Formula	Symmetry	Case	Functional	Remark	Result
BiGeSbSe4	I-4m2	-	PET-OMat-S (machine-learned potential)	-	atomic volume 27.4 Å3/atom
BiF2KSn2	P-6m2	under 2 GPa pressure	PBEsol	-	ρ 6.982 g/cm3; average nearest-neighbor distance ⟨dNN⟩ 2.749 Å; average Bi-site bond length (6 nearest neighbors) 3.353 Å
C3Si2	R3m	biaxial ε∥ = +0.5%, (0001) plane	PBEsol	doubtful: the gap is so narrow that the bands may be inverted	electron effective mass m* 0.40 m_0
cubic perovskite lanthanum aluminate	-	-	PET-MAD-S 1.6 (machine-learned potential)	-	ΔE relative to R-3c 0.65 meV/atom